Formula & Symmetry & Method & Remark & Energy relative to the composition-weighted average of WSTe and WSeTe in their R3m forms [meV atom⁻¹] \\
\hline
W2SeSTe2 & Pm & HISS & doubtful: it includes the strain energy of another functional's geometry & -2.797 \\